First-principles data

1. Co2Pt (Cmcm), spins up-down-up-down: DFT-PBEsol max. atomic spin moment ms 1.146 μB, energy referenced to the solution from a parallel initial spin alignment 279.2 meV per Co atom, average DOS within approximately ±0.4 eV of the Fermi level 2.169 states/eV per atom
2. NaNiF₃ (Pm3̄m): DFT-r2SCAN conduction-band effective mass 2.27 m0
3. Y₄SnPTe₂ (P2/m): DFT-PBEsol average DOS within approximately ±0.2 eV of the Fermi level 0.332 states/eV per atom
4. Ge₃Bi₂Se₂Te₄ (R3m): OFR2 (remark: doubtful: it includes the strain energy of another functional's geometry) heat of formation -0.1 eV per atom
5. ZrSeTe (P6₃mc): r2SCAN+D3(BJ) heat of formation -1.3 eV per atom
6. LuNi₄Ga₂Al (R3̄m), (101̄0) in-plane biaxial strain of +1%: DFT-r2SCAN strain component in the direction normal to (101̄0) -0.852 %
7. Ta₃Pt₅ (Cmmm): DFT-r2SCAN average DOS within approximately ±0.2 eV of the Fermi level 0.654 states/eV per atom
8. K₂PbF₂I₄ (I4/mmm): SevenNet-l3i5 (machine-learned potential) heat of formation -1.4 eV per atom
9. Zr2SnSiO8 (Imm2), on the lattice of Ge2SnSiO8: DFT-PBEsol directionally averaged hole effective mass (harmonic mean) 1.559 m0
10. SbGaN₂ (R3̄m): DFT-r2SCAN (remark: without LO-TO splitting) highest-frequency Γ mode without LO–TO splitting 470 1/cm
11. ScSbSe₃ (P2₁/m): rVV10 wavenumber of the lowest-lying optical phonon at the Brillouin zone centre (negative if imaginary) 48.65 1/cm
12. InVO4 (I41/a): DFT-HSE06 lattice parameter a 4.881 angstrom, c 11.05 angstrom, density 5.799 g/cm³, mean NN distance 1.800 angstrom, minimum distance from V to its nearest neighbors 1.718 angstrom, maximum distance from V to its first-shell neighbors 1.718 angstrom; vs measured: InVO4 (phase not stated): density 4.61 g/cm³ (crystalline phase)